Calculated properties

[r²SCAN+rVV10] PrCd(110)/zinc silicate (11-20) junction (remark: this method failed a lab check: work of separation): ideal work of separation = 2.02 J/m2
[r²SCAN+rVV10] zinc selenide (110)/sodium oxide (110) junction: ideal work of separation = 1.34 J/m2, minimum atom–atom distance between film and substrate = 1.99 Å, dipole-induced potential shift at the interface = 3.30 eV
[r²SCAN+rVV10] Im-3m K(110) on P63/mmc Ti2GaN(10-10): ideal work of separation = 0.633 J/m2, minimum atom–atom distance between film and substrate = 3.39 Å, contact potential difference = -1.59 eV
[r²SCAN+rVV10] molybdenum(100)/bismuth orthosilicate (100) junction (remark: this method failed a lab check: work of separation): ideal work of separation = 2.27 J/m2